r²SCAN+U predicts that cubic Cs₂F₆Mn in #225 has an energy above hull of 0.0 meV/atom and a density of 4.03 g/cm³. When it is measured, the density is 4.068 g/cm³ (K2PtCl6 type, X-ray density).
r2SCAN gives tetragonal Al₄Ni₁₅Rh in #123 a states at the Fermi level of 0.72 per eV per atom.
r²SCAN+rVV10 predicts that monoclinic Ag₅Cl₈ in #12 has a states at the Fermi level of 0.44 per eV per atom.
r²SCAN+rVV10 predicts that monoclinic PtS₂Se₄Ta₂ in #12 has a states at the Fermi level of 0.15 per eV per atom.
r2SCAN gives tetragonal Cu₃Pt in #139 a states at the Fermi level of 0.29 per eV per atom.
r²SCAN+rVV10 gives orthorhombic CuLuRbTe₃ in #63 an interband ε2 (3 eV) of 3.5 and an interband ε2 (5 eV) of 5.6.
r2SCAN gives Ca3Co4Si4 in I-43m a formation energy of -0.5 eV per atom.
r2SCAN predicts that monoclinic Au₆GaY in #12 has a width of hyperbolic range of 0.00 eV and a mean interband ε2 from 800 to 2500 nm of 51.
r2SCAN predicts that trigonal CuZn₆Zr₂ in #164 has an interband ε2 (0.5 eV) of 87, an interband ε2 (0.75 eV) of 60, an interband ε2 (1 eV) of 42, an interband ε2 (1.25 eV) of 32, an interband ε2 (1.5 eV) of 19 and an interband ε2 (2 eV) of 14.
r2SCAN gives Sr2Cu(OH)6 in P21/c an elastic constant (C46) of 1.9 GPa.
r2SCAN predicts that cubic C₁₂Co₈La₂₁Sn₇ in #225 has a volume of 23 Å³ per atom.
r2SCAN predicts that monoclinic BiO₆SbSr₂ in #12 has a gap slope with pressure of 24.1 meV/GPa, a computed gap slope with log volume of -3.23 eV, a computed least direct gap slope with log volume of -3.89 eV and a hydrostatic bulk modulus of 134 GPa.
r²SCAN+rVV10 predicts that triclinic AgHg₅O₆ in #2 has a net magnetic moment of 0.0 μB per atom.
r2SCAN gives tetragonal Ga₉InY₂ in #123 a formation energy of -0.3 eV per atom.
r2SCAN predicts that hexagonal C₂GeNb₄Sb in #187 has a field gradient Vzz (Sb) of -16.1 ×10²¹ V/m², a field gradient's asymmetry (Sb) of 0.00, a quadrupole coupling size (Sb) of 212 MHz and a highest NQR line (Sb) of 63.5 MHz.
r2SCAN predicts that Ti3Ta2C4 in C2/m has a reflectance (450 nm) of 46 %, a reflectance (550 nm) of 51 %, a reflectance (633 nm) of 50 % and a reflectance (650 nm) of 50 %.
r2SCAN gives hexagonal AsC₂Nb₄Zn in #187 a states at the Fermi level per eV per atom of its element (Nb 4d) of 0.56, a states at the Fermi level per eV per atom of its element (Zn 3d) of 0.016, a states at the Fermi level per eV per atom of its element (C 2p) of 0.065, a states at the Fermi level per eV per atom of its element (As 4s) of 0.024 and a states at the Fermi level per eV per atom of its element (As 4p) of 0.073.
r²SCAN+rVV10 gives monoclinic CrGeNaSe₃ in #11 a computed band gap of 0.8 eV.
r2SCAN predicts that tetragonal MnNi₂Ta in #123 has a field gradient Vzz (Ta) of -0.27 ×10²¹ V/m², a field gradient's asymmetry (Ta) of 0.00, a quadrupole coupling size (Ta) of 20.4 MHz, a highest NQR line (Ta) of 4.38 MHz, a field gradient Vzz (Mn) of 1.33 ×10²¹ V/m² and a field gradient's asymmetry (Mn) of 0.00.
r2SCAN gives Sc6Se2S3 in C2/m a reflectance (450 nm) of 49 %, a reflectance (550 nm) of 58 %, a reflectance (633 nm) of 60 % and a reflectance (650 nm) of 60 %.
r²SCAN+U gives orthorhombic CrF₈GaNa₂ in #65 an electron density of states mass of 9.7 m_e, an effective density of conduction states at 300 K of 7.6e+20 per cm³, a distance to the next conduction band of its spin of 0.72 eV, a distance to the conduction bottom of the other spin of 0.88 eV, a hole density of states mass of 20 m_e and an effective density of valence states at 300 K of 2.3e+21 per cm³.
r2SCAN predicts that orthorhombic Al₅HfPd₆ in #71 has a states at the Fermi level of 0.36 per eV per atom.
r2SCAN predicts that rhombohedral Cr₃GaMn₂S₈ in #166 has a nearest neighbours (Mn–S) of 2.38 Å, a nearest neighbours (Cr–S) of 2.42 Å and a nearest neighbours (Ga–S) of 2.45 Å.
r2SCAN predicts that Sc2AsTe in R3m has a reflectance (450 nm) of 38 %, a reflectance (550 nm) of 38 %, a reflectance (633 nm) of 39 % and a reflectance (650 nm) of 39 %.